Within GGA-PBEsol, a substitutional nitrogen impurity at the oxygen site (next to 2 Bi and 1 In) in monoclinic InBiO₄ (space group P2/c) (substituted fraction x = 1/16) is found to have a computed highest occupied to lowest unoccupied eigenvalue gap of 0.000 eV.
Within DD-r2SCANH, a substitutional indium impurity at the germanium site in thortveitite-type Sc₂Ge₂O₇ (substituted fraction x = 1/6) is found to have a computed highest occupied to lowest unoccupied eigenvalue gap of 4.402 eV, a total spin magnetic moment of the cell of 1 μ_B and a maximum local spin moment of 0.725 μ_B.
A neutral Si-on-Ge antisite (next to 2 Ge and 2 Si) in Ge5Si9C2 (space group Pm) (32-atom cell) was studied in HSE, where its computed highest occupied to lowest unoccupied eigenvalue gap equals 0.102 eV.
Within HSE, a substitutional calcium impurity at the barium site in rhombohedral BaOsF₆ (space group R3̄m) (substituted fraction x = 1/4) is found to have a computed highest occupied to lowest unoccupied eigenvalue gap of 2.160 eV, a total spin magnetic moment of the cell of 8 μ_B and a maximum local spin moment of 1.248 μ_B.
Within vdW-DF3-opt1, a substitutional tellurium impurity at the sulfur site (site 1 of 4) in orthorhombic Hg₃Zn₃S₄Se₂ (space group Pmm2) (substituted fraction x = 1/8) is found to have a computed highest occupied to lowest unoccupied eigenvalue gap of 0.019 eV.
A neutral missing arsenic atom (site 4 of 8) in rhombohedral In₇AlAs₈ (space group R3m) (periodic cell with 48 atoms) was studied in LDA, where its computed highest occupied to lowest unoccupied eigenvalue gap equals 0.000 eV.
Within HSE, a neutral gallium interstitial in monoclinic ScInGaN₃ (space group Cm) (periodic cell with 36 atoms) is found to have a computed highest occupied to lowest unoccupied eigenvalue gap of 0.000 eV.
monoclinic Cd₂Sn₂PSb₃ (space group C2) was studied in rev-vdW-DF2, where its computed highest occupied to lowest unoccupied eigenvalue gap equals 0.000 eV.